Simulation summary

The reaction AlMe2(OiPr) → AlMe(OiPr)* + Me* (AlMe2(OiPr) = isopropoxodimethylaluminium) on amorphous HfO2 surface with an OH density of 6.7 nm⁻² (supercell area of 1.19 nm²) was studied in HSE06-D3(BJ)//r²SCAN+rVV10 (remark: r2SCAN+rVV10 missed its lab check on barriers; includes a rearrangement of the surface; one patch of a glass that a learned potential made), where its activation barrier (from the adsorbed state) equals 0.86 eV.